Calculated properties

| Compound | System | Theory | Remark | Energy change on moving the solute from a substitutional site in bulk TiSi2 to the most stable segregation site [eV] |
|---|---|---|---|---|
| Ni replacing Si at the (011) twin boundary in C54-phase TiSi2 | one impurity atom per 1.13 nm², a being the shortest cell edge and c the longest | PBEsol | not checked against measurements | -0.53 |